Simulation summary

Q: What does transition-state theory on rev-vdW-DF2//r²SCAN+rVV10 give for tetrakis(dimethylamido)hafnium adsorbed on a full inhibitor layer of butanethiol (bound by BuSH → C4H9S* + H*; 5.1 per nm²) on pristine C54-TiSi2(001) (1.57 nm² cell, gas at 10 Pa) (remark: not checked against measurements; the slab has a lower form; with estimated vibrations)?
A: The log10 of the equilibrium fractional coverage by the intact molecule at 250 °C, ignoring reactions is -11.5.

Q: What does DLPNO-CCSD(T)/CBS//B3LYP-D4 plus ωB97M-V/SMD solvation give for the aqueous cleavage of the Si-Si bond of SiH(SiH3)(OH)-SiH3 (a cluster model of silicon) by F⁻ (3 further explicit waters, etchant at 1 mol/L, associative path) (remark: this method missed its lab check)?
A: The complexation free energy at 25 °C (reactant complex minus separated reactants) is 23.7 kJ/mol, the ΔG‡(TS1) vs. separated reactants (Si–F formation, 25 °C) is 50.1 kJ/mol, the G(first intermediate, adduct) − G(separated reactants) at 25 °C is 40.2 kJ/mol, the relative free energy of the bond-cleaved second intermediate bearing a new group on its center (25 °C, sum of isolated reactants set to zero) is 52.8 kJ/mol and the relative free energy of the product complex (PC) at 25 °C, with the sum of the isolated reactants set to zero is -59.6 kJ/mol.

Task: estimate the optB88-vdW//rev-vdW-DF2 result for CH3CHCHC(ads) → CH3CCHC(ads) + H(ads) on IrAl(110) with mixed Al/Ir termination (remark: the same calculation in rev-vdW-DF2 missed its lab check).
Answer: E_a from the adsorbed reactant 1.01 eV

Q: What does ωB97M-V//ωB97X-D3(BJ) give for the gas-phase dissociative ionization e⁻ + ZnCl(hmds) → ZnCl + hmds⁺ (rearranged) + 2 e⁻ (hmds: bis(trimethylsilyl)amido) (remark: not checked against measurements)?
A: The 0 K thermochemical threshold energy is 9.50 eV.

Task: estimate the transition-state theory on optB88-vdW//r²SCAN+rVV10 result for the reaction HfCp(NMe2)3 → C11H22HfN3* + H* (by C-H scission; HfCp(NMe2)3 = (cyclopentadienyl)tris(dimethylamido)hafnium) at a full inhibitor layer of butanoic acid (bound by nPrCOOH → C4H7O* + O* + ½ H2; 4.0 per nm²) on bare W(110) (1.48 nm² cell, gas at 10 Pa) (remark: not checked against measurements; a product has no bond to the surface, and might desorb; with estimated vibrations).
Answer: log10(k_rev/s⁻¹) at 250 °C 8.8

Q: What does r²SCAN+rVV10 give for SiO2 (amorphous, OH-terminated, rearranged) with Cl substituted for OH at an areal density of 1.4 nm⁻² (1.45 nm² cell) (remark: one patch of a glass that a learned potential made)?
A: The Bader charge state (average net charge) of newly added Cl attached to 1 Si is -0.78 e and the mean Cl-Si bond length for added Cl bonded to 1 Si is 2.019 Å.

Q: What does r²SCAN give for the Si_{Al}-v_{Al} associate in wurtzite AlN (space group P6_3mc, #186) (in its lowest form at each charge) (remark: not checked against measurements)?
A: The trace of the relaxation volume tensor for q = -2, E_F at the VBM is 1.5 Å³, the relaxation volume in charge state -2 with the Fermi level at the conduction band minimum is -12.0 Å³, the ∂E^f/∂ε_biax, (001) plane, tensile ε > 0, q = -2, E_F = VBM is -301 meV/%, the strain sensitivity of the defect formation energy under [100] uniaxial tensile stress, signed minimum over orientations (q = -2, Fermi level at VBM) is -126 meV/% and the maximum strain derivative of the defect formation energy over orientations, uniaxial tension along [100], charge state -2, Fermi level at the VBM is -96 meV/%.

Task: estimate the RPBE result for the asymmetric 61.9° grain boundary (1 -5 5)/(-7 -1 1) (Σ17) in L12 Al3Li (remark: not checked against measurements; sensitive to the k-points).
Answer: specific grain boundary energy 0.4 J/m²

Task: estimate the r²SCAN+rVV10 result for the reaction Ge-H* + AlMe3 → Ge-AlMe2* + CH4 (ligand exchange on a hydrogen-ended surface) on H-passivated Ge(100)-(2×1), each dimer atom bonded to one H (1.28 nm² cell).
Answer: product-state bond length of the newly formed Al–Ge bond 2.47 Å

Task: estimate the RPBE on rescaled rev-vdW-DF2 geometries result for one Ti-for-Si substitution 4.5 Å deep in CoSi2(111) with Si termination (remark: the same calculation in rev-vdW-DF2 missed its lab check on pure metals; the thin clean slab is slightly more stable with its upper planes slid).
Answer: substitution energy of Ti for Si relative to bulk Ti and bulk Si -0.13 eV and segregation energy relative to the equivalent site 6.1 Å below the surface (negative if this site is favored) 0.04 eV

Task: estimate the HSE06 on r²SCAN geometries result for 3C-SiC (space group F-43m) with 1.56% of the Si atoms replaced by Sb (7.6×10²⁰ cm⁻³) (periodic array of neutral dopants, at the undoped r2SCAN lattice, no spin-orbit coupling) (remark: not checked against measurements).
Answer: ε_F − ε_c 0.431 eV

Q: What does PBE0-D3(BJ)//ωB97X-D3(BJ) give for the gas-phase dissociative electron attachment e⁻ + CuCl(NCMe) → Cu(NCMe) + Cl⁻ (NCMe: acetonitrile) (remark: not checked against measurements)?
A: The 0 K thermochemical threshold energy is 1.52 eV.

Q: What does r²SCAN+rVV10 give for perovskite-phase SrTiO3 ((001) film clamped to the lattice of SrRuO3, space group Cc) (remark: not checked against measurements; its symmetry isn't settled)?
A: The calculated band gap E_g is 2.41 eV.

Task: estimate the RPBE//r²SCAN+rVV10 result for the ligand transfer F* + Ga(CH3)3 → CH3* + GaF(CH3)2, which hands CH3 to a top Hf atom (originally bonded to 5 F and 3 O) on HfO2(-111) (monoclinic, fluorinated surface, 18.3 F/nm²) (1.31 nm² cell) (remark: not checked against measurements; the starting site has a lower form; the surface is metastable, as it has a lower form).
Answer: pre-reaction adsorption energy, negative for a bound state 0.25 eV, reaction energy ΔE = E(separated products) − E(separated reactants) 1.09 eV, reaction energy before product desorption, relative to the separated reactants 1.03 eV and desorption energy of the volatile product 0.06 eV

Task: estimate the r²SCAN with spin–orbit coupling result for ZrAu3 (space group Pmmn) (r2SCAN structure, axes a < c < b).
Answer: Fermi velocity averaged over the Fermi surface 5.23 ×10⁵ m/s

Task: estimate the HSE result for Zn-for-Sn substitution in a freestanding monolayer of SnO (remark: such sites, shapes and spins missed their lab check).
Answer: total spin magnetization for charge state 0 0.0 Bohr magnetons, d_NN(Zn–O), q = 0 1.98 Å, Bader charge on Zn (q = 0) 1.32 e, total spin magnetization for charge state -1 1 Bohr magnetons, d_NN(Zn–O), q = -1 2.15 Å and Bader charge on Zn (q = -1) 0.75 e

Task: estimate the PBEsol on r²SCAN+rVV10 geometries result for an unsupported (001) nanosheet comprising 6 cationic layers of t-Hf0.5Zr0.5O2 (P42/nmc) (indexed on a 3.6 × 3.6 × 5.2 Å cell, Hf and Zr in alternate planes, with 1 HF taken up on each face per 26 Å² cell) (remark: not checked against measurements; the film left that phase as it relaxed, and what it became depends on the search; sensitive to the arrangement of H).
Answer: unsigned vacuum potential jump ΔV_vac between opposite faces 0.00 eV

Q: What does a collision-limit estimate on ωB97M(2)//PBE0-D3(BJ) give for the gas-phase reaction [Cu(OH)]2 → 2 Cu(OH) (remark: not checked against measurements)?
A: The upper-bound log10 k(p→∞) at 200 °C, with k in s⁻¹ is -6.4, the upper-bound log10 k(p→∞) at 300 °C, with k in s⁻¹ is -2.4 and the upper-bound log10 k(p→∞) at 400 °C, with k in s⁻¹ is 0.4.

Task: estimate the r²SCAN+rVV10 result for NF3 on unpassivated, bare Ru(0001) (coverage 0.99 per nm², reacted: split into N (on Ru) and 3 × F (on Ru), 3 F-N bonds opened) (remark: this method missed its lab check; other products may be lower).
Answer: reactive adsorption energy from the gas (negative if exothermic) -7.22 eV

Task: estimate the GGA-PBEsol result for the W_{Ti}-v_{Ti} associate in hexagonal close-packed Ti (in the lowest form on its migration path) (remark: a rival form or path lies close; this method missed its lab check).
Answer: lowest eigenvalue of the elastic dipole tensor (positive for lattice expansion) -9.4 eV, intermediate principal elastic dipole component (sign convention: positive = expansive) -7.4 eV and maximum eigenvalue of the elastic dipole tensor P_ij (positive = expansive) -3.2 eV

Q: What does LC-ωPBE-D3(BJ)/SMD//B3LYP-D4 give for the solution-phase oxidation by HO2⁻ of the Ge–Si linkage in Ge(GeH3)2(OH)–SiH3 (a cluster mimicking SiGe, with water as solvent) (3 further explicit waters, etchant at 1 mol/L, multistep oxidation) (remark: this method missed its lab check; no saddle was found, so a constrained structure stands in for it)?
A: The Gibbs free energy of TS2 (Ge–Si bond cleavage) relative to the separated reactants at 25 °C is 43.7 kJ/mol.

Task: estimate the ωB97X-D3(BJ) result for gaseous AlMe3(PMe3)⁺ (doublet, cation of: trimethyl(trimethylphosphine)aluminium).
Answer: zero-point vibrational energy (ZPVE) 6.000 eV

Task: estimate the DD-PBE0 result for H at an interstitial site in amorphous In-Ga-Zn oxide (In:Ga:Zn = 1:1:4 at. ratio) (156-atom sample no. 5, Fermi level at the conduction band minimum, against ½H2) (remark: a learned potential made the glass; not checked against measurements).
Answer: ΔE_f of the most stable configuration among the sites, q = +1 -0.61 eV and minimum E_form over sites (q = -1, non-hydride structures omitted at q = -1) 0.23 eV

Task: estimate the ωB97X-D3(BJ) result for gaseous Nb(O)H2⁻ (triplet, anion of: dihydridooxoniobium).
Answer: zero-point vibrational energy (ZPVE) 0.322 eV

Q: What does HSE06 on r²SCAN geometries give for an O atom (bonded to 2 Ga and 1 Zn; to 2 Ga and 2 Zn without the defect; 2.34 Å from the defect) at interstitial H (charge +1; as a hydroxyl; nearest metals Zn at 2.5 Å, Zn at 2.5 Å, Zn at 2.7 Å, Zn at 2.9 Å and Zn at 3.2 Å) in a-GaZnO (Ga:Zn = 1:2) (remark: such values missed their lab check; a learned potential made the glass; includes a lasting rearrangement of the glass; the sign means little, as η is near 1)?
A: The nuclear quadrupole coupling constant C_Q of ¹⁷O is -3.67 MHz.

Q: What does ωB97M-V//r²SCAN+rVV10 give for HCOOH adsorbed on hydroxylated bixbyite Y2O3(111) with 3.1 × 10¹⁴ bridging OH per cm² (coverage 0.52 per nm², intact) (remark: not checked against measurements; at best metastable, as a reacted form is lower in r2SCAN+rVV10)?
A: The adsorption energy (negative if bound) is -1.51 eV.

Task: estimate the rev-vdW-DF2 on r²SCAN+rVV10 geometries result for one He atom in amorphous organosilicate dielectric (SiCOH) containing one -CH3 group per silicon atom (simulated as Si22C22O33H66) (at one cell's bottleneck, in a ring of 14 Si and 14 O atoms, centred 1.59 Å from the nearest atom of the undisturbed glass, closest contact He to H 2.17 Å) (remark: not checked against measurements; the glass is a bond-switching model).
Answer: permeation barrier (highest point on the lowest-barrier path through the glass, relative to the free gas) 0.27 eV and energy barrier for diffusion along the easiest path through the glass (highest point minus lowest-energy site) 0.30 eV

Q: What does rev-vdW-DF2 give for MoOCl4* → MoCl4* + O* on Mo(321) precovered with 10.8 O/nm² (1.11 nm² cell) (remark: this method missed its lab check on clean surfaces' barriers; the layer rearranges into a higher form than its reference, and a lower one may exist; it may split as it lands; the barrier may be far too high, as the top wasn't joined to the reactant; no saddle, as the path falls straight to the products)?
A: The E_a along the proposed path (from the adsorbed reactant) is 0.58 eV.

Task: estimate the PBE0-D3(BJ)/SMD//B3LYP-D4 with no outer waters and a literature proton hydration energy result for the acid dissociation [Co(C3H3O4)(H2O)5]⁺(aq) ⇌ [Co(C3H2O4)(H2O)4](aq) + H2O + H⁺(aq) (ligand, in any protonation state: malonate) (remark: the same calculation in ωB97M-V/SMD missed its lab check; the method's mean absolute error on like measurements is 4.1 log units).
Answer: acid dissociation constant (pKa) at 25 °C 4.4

Task: estimate the r²SCAN result for t-phase HfO2 (P42/nmc) with 6.25% Al (cation-site basis) and 1.56% compensating O vacancies (O-site basis) (clamped to the polar phase's (111) plane at -3% biaxial strain, in its own lowest orientation, one quasi-random Hf30Al2O63 cell) (remark: not checked against measurements; the tetragonal cell is distorted, and is tetragonal only on average).
Answer: direction-averaged optical permittivity 4.51

Task: estimate the r²SCAN-D4//ωB97X-D3(BJ) result for gaseous ZnFI (name: fluoroiodozinc) (remark: not checked against measurements; probably a little low, as the bonds to iodine come out too short).
Answer: vertical electron affinity (VEA) 0.46 eV and vertical detachment energy of the anion 2.37 eV

Q: What does binary-encounter-Bethe (BEB) theory on Hartree-Fock orbitals with an ωB97M-V threshold give for gaseous InHEt2 (name: diethylhydridoindium) (remark: not checked against measurements)?
A: The ionization rate constant K_iz for Maxwellian electrons at T_e = 2 eV is 5e-16 m³/s, the ionization rate constant K_iz for Maxwellian electrons at T_e = 3 eV is 3.6e-15 m³/s, the ionization rate constant K_iz for Maxwellian electrons at T_e = 5 eV is 2.2e-14 m³/s and the ionization rate constant K_iz for Maxwellian electrons at T_e = 10 eV is 1.1e-13 m³/s.